Calculated properties

compound	symmetry	theory	remark	top optical phonon [cm⁻¹]
Cr2InB2	Cmmm	HSE06 hybrid DFT	without LO-TO splitting	888